Task: estimate the RPBE result for a single Co adatom on bare NiAl(110) (unreacted with the surface) (remark: the same calculation in r2SCAN+rVV10 missed its lab check).
Answer: binding energy against the free atom (positive if bound) 2.95 eV

Task: estimate the PBEsol result for a single W adatom on bare TiC(100) (unreacted with the surface) (remark: the same calculation in r2SCAN+rVV10 missed its lab check).
Answer: binding energy against the free atom (positive if bound) 5.91 eV

Task: estimate the RPBE result for a single iridium atom on the (0001) face of titanium (adsorption only, no surface reaction) (remark: the same calculation in r2SCAN+rVV10 missed its lab check; the slab's magnetism may be an artefact).
Answer: binding energy against the free atom (positive if bound) 7.67 eV

Task: estimate the r2SCAN+rVV10 result for a single Sn adatom on Ru(0001), with a quarter layer of O in hcp hollows (2×2) (adsorption only, no surface reaction) (remark: this method missed its lab check; the slab's magnetism may be an artefact).
Answer: binding energy against the free atom (positive if bound) 4.26 eV

Task: estimate the HSE06+D3(BJ)//r2SCAN+rVV10 result for a single aluminum adatom on the clean (100) surface of germanium with a p(2×2) buckled-dimer reconstruction (adsorption only, no surface reaction) (remark: the same calculation in r2SCAN+rVV10 missed its lab check).
Answer: binding energy against the free atom (positive if bound) 2.85 eV

Q: What does rev-vdW-DF2 give for a single Ni adatom on hydroxylated α-Al2O3(0001), with 15.3 bridging OH per nm² (unreacted with the surface) (remark: the same calculation in r2SCAN+rVV10 missed its lab check; the program warned about an electronic state)?
A: The binding energy against the free atom (positive if bound) is 1.31 eV.

Q: What does r2SCAN+rVV10 give for a single copper atom on the (111) face of silver (adsorption only, no surface reaction) (remark: this method missed its lab check)?
A: The binding energy against the free atom (positive if bound) is 2.75 eV.

Q: What does PBEsol give for an isolated aluminum adatom on TiN(111) with NH groups filling all nitrogen sites of the next growth layer (adsorption only, no surface reaction) (remark: the same calculation in r2SCAN+rVV10 missed its lab check; an idealized termination)?
A: The binding energy against the free atom (positive if bound) is 3.77 eV.

Task: estimate the r2SCAN+rVV10 result for a single cobalt atom on the (111) face of rhodium (adsorption only, no surface reaction) (remark: this method missed its lab check; the slab's magnetism may be an artefact).
Answer: binding energy against the free atom (positive if bound) 3.82 eV

Q: What does PBEsol give for a single Ir adatom on bare α-MoO3(010) (unreacted with the surface) (remark: the same calculation in r2SCAN+rVV10 missed its lab check)?
A: The binding energy against the free atom (positive if bound) is 5.09 eV.

Task: estimate the rev-vdW-DF2 result for Ru/β-Si$_3$N$_4$(0001) (single adatom, clean surface) (adsorption only, no surface reaction) (remark: the same calculation in r2SCAN+rVV10 missed its lab check; the surface is metastable, as it has a lower form).
Answer: binding energy against the free atom (positive if bound) 5.57 eV

Task: estimate the rev-vdW-DF2 result for W on 1L 1T-SnS$_2$ (one adsorbed atom) (not restricted to non-reactive adsorption) (remark: the same calculation in r2SCAN+rVV10 missed its lab check; it reacts with the surface, and a lower structure may well be missing).
Answer: binding energy against the free atom (positive if bound) 7.40 eV